First-principles data

Ru(0001), with a quarter layer of O in hcp hollows (2×2), surface Ru atom (bonded to 9 Ru, and to P of the adsorbate; 1.1 Å below the adsorbate-free surface's top heavy atom) beside intact adsorbed PCl3, coverage 0.99 per nm² / r²SCAN+rVV10 (remark: at best metastable, as a reacted form is lower) / shortest bond length Ru-Ru: 2.66 Å / longest bond length Ru-Ru: 2.71 Å / bond length Ru-P (to the adsorbate): 2.22 Å